Computed values

Q: What does HISS give for nitrogen substituting for oxygen in amorphous indium gallium oxide with In:Ga = 1:5 (at an O site originally bonded to Ga at 1.85 Å, Ga at 1.90 Å, Ga at 1.91 Å) (remark: a learned potential made the glass; not checked against measurements, and a related check on crystals missed; a single hole may be bound too weakly; one site in one model)?
A: The correlation energy U is -0.40 eV.